Calculated properties

SrCa2Ga2As4 in C2/m by WC → electronic density of states near the Fermi level (within about 0.2 eV) 0.057 states/eV per atom
La2BiSb2 in Immm by MACE-MPA-0 (machine-learned potential) → V/N 32.4 A^3/atom
monoclinic TiVGeSi3 in C2 by r²SCAN → calculated density 5.176 g cm⁻³, average nearest-neighbor distance ⟨dNN⟩ 2.509 angstrom, cell length a 4.724 angstrom, b-axis length 8.196 angstrom, unit-cell parameter c 4.847 angstrom, ∠(a, c) of the conventional cell 119.0 °
trigonal In3AlPSb3 in P3m1 by r²SCAN (remark: metallic, and in good metals electrons carry most of the heat; the lattice part leaves out scattering by electrons, so may be too high) → minimum optical phonon frequency ω_min at the Γ point (imaginary modes negative) 28.76 1/cm, κl,avg (300 K) 6.390 W/mK, κ_lat ⊥ c at 300 K 6.785 W/mK, lattice thermal conductivity in the c direction at 300 K 5.598 W/mK, orientation-averaged phonon thermal conductivity at 300 K for isotopically pure material 6.412 W/mK
orthorhombic Ag2CdPbSe2Te2 in Fmm2 by r²SCAN → minimum optical phonon frequency ω_min at the Γ point (imaginary modes negative) 26.37 1/cm
orthorhombic NbNiIrPt in Pmmm by HSE → electronic density of states near the Fermi level (within about 0.2 eV) 0.246 states/eV per atom, average band velocity magnitude at EF 4.690 10⁵ m/s, shear modulus (VRH average) 140.4 GPa, VRH Young's modulus 361.9 GPa, isotropic Poisson ratio (VRH) 0.288, polycrystalline P-wave velocity 5.458 km s⁻¹
monoclinic BaAgBSe3 in C2/m, under 6 GPa by r²SCAN (remark: without LO-TO splitting) → top zone-centre optical mode 760 1/cm
YAuAg in Cmcm by HSE → calculated band gap 0.00 eV